GeZrO₃ (space group I4/m, tetragonal) (at 1.5 GPa) was studied in rev-vdW-DF2, where its mean atomic volume equals 15.0 A^3/atom.